At the PBEsol level, Cd_Ga in rhombohedral perovskite lanthanum gallate (sublattice concentration 1/6) shows a net spin magnetic moment per cell of 1 Bohr magnetons and a largest on-site spin moment of 0.130 Bohr magnetons. At the HSE06 level, neutral v_K (site 1 of 2) in monoclinic potassium tetrabromozincate (P21/m) (28-atom host supercell, chemical potentials taken from the elemental phases) (remark: doubtful: it includes the strain energy of another functional's geometry) shows a defect formation enthalpy ΔHf of 5.33 eV.